crystal & symmetry & method & excess of the least direct gap over the band gap by HSE06 with spin-orbit coupling [eV] & narrowing of HSE06's band gap by spin-orbit coupling [eV] \\
\hline
Ba$_3$SiTeSe$_4$ & I4/mcm & HSE06 with spin-orbit coupling & 0.00 & 0.05 \\